Simulation summary

Crystal & Symmetry & Case & Method & Remark & Surface energy γ [J m-2] \\
\hline
CaHoGaO4 & Pnma & (010) surface & r2SCAN meta-GGA & - & 1.34 \\
LaSb3Se6 & P21/m & (10-1) surface & r2SCAN meta-GGA & - & 0.20 \\
tetragonal NaPt$_4$Si$_4$ (310) & I422 & - & r2SCAN meta-GGA & - & 1.15 \\
Ta3Nb13 & Amm2 & (031) surface & r2SCAN meta-GGA & - & 2.44 \\
monoclinic La$_2$Co (40$\bar{3}$) & C2/m & no spin & r2SCAN meta-GGA & - & 0.65 \\
orthorhombic Mo$_2$Ni$_6$P$_3$ (021) & Pmmn & no spin & r2SCAN meta-GGA & - & 2.00 \\
monoclinic Ra$_5$ScO$_6$ (021) & C2/m & - & r2SCAN meta-GGA & perhaps lowered by a distortion & 0.17 \\
rhombohedral zinc cyanamide (11$\bar{2}$6) & R$\bar{3}$m & - & r2SCAN meta-GGA & - & 0.62 \\
ScPd2Au & Pmmn & (021) surface & r2SCAN+rVV10 & - & 1.77 \\
hexagonal Fe$_3$GaSi$_2$ (30$\bar{3}$1) & P6/mmm & - & r2SCAN meta-GGA & - & 1.97 \\
tetragonal HfSeI (001) & P4$_2$/mmc & - & r2SCAN+rVV10 & - & 0.35 \\
Ti5TaC3 & C2/m & (010) surface & r2SCAN meta-GGA & - & 2.62 \\
monoclinic CsI$_4$ (102) & P2$_1$/c & - & r2SCAN+rVV10 & - & 0.14 \\
ErAgTe2 & P3m1 & (10-11) surface & r2SCAN meta-GGA & may be polar & 0.33 \\
TmAgTe2 & P3m1 & (01-12) surface & r2SCAN+rVV10 & - & 0.44 \\
trigonal Ti$_3$Se$_2$S$_4$ (0001) & P3m1 & - & r2SCAN+D4 & - & 0.14 \\
tetragonal V$_5$Ge$_3$ (112) & I4/mcm & - & r2SCAN+rVV10 & - & 2.18 \\
HgSn3SbP & P21/m & (001) surface & r2SCAN+rVV10 & - & 0.37 \\
Cu2ZnSnTe2Se2 & P1 & (110) surface & r2SCAN meta-GGA & may be polar & 0.39 \\
tetragonal LiCuIn$_2$Se$_4$ (110) & I$\bar{4}$ & - & r2SCAN+rVV10 & - & 0.91 \\
orthorhombic CuNi$_3$O$_6$ (100) & Cmmm & - & r2SCAN meta-GGA & - & 1.48 \\
VCoGe & Pnma & (111) surface & r2SCAN meta-GGA & - & 2.17 \\
tetragonal AgAl$_8$ (411) & I4/mmm & - & r2SCAN meta-GGA & - & 0.97 \\
full-Heusler Co$_2$MnGe (331) & - & - & r2SCAN meta-GGA & - & 2.27 \\
L12 VPd$_3$ (221) & - & - & r2SCAN meta-GGA & - & 1.78 \\
orthorhombic ordered Hf$_{2.5}$Zr$_{1.5}$N (100) & Ibam & - & r2SCAN meta-GGA & - & 1.61 \\
orthorhombic BiIn$_2$Te$_3$ (103) & Immm & - & RPBE & - & 0.08 \\
rhombohedral Ru$_4$AlGe$_3$ (3$\bar{2}$$\bar{1}$2) & R3 & - & r2SCAN meta-GGA & - & 2.19 \\
tetragonal BaPd$_2$Sb$_2$ (116) & I4/mmm & - & r2SCAN meta-GGA & - & 0.61 \\
FeSi-type TcSi (110) & - & - & r2SCAN meta-GGA & - & 2.49 \\
monoclinic Li$_3$Nd$_2$(BO$_3$)$_3$ (11$\bar{1}$) & P2$_1$/c & - & r2SCAN meta-GGA & - & 0.89 \\
orthorhombic Ta$_3$AlC (001) & Cmcm & - & GGA-PBEsol & - & 2.68 \\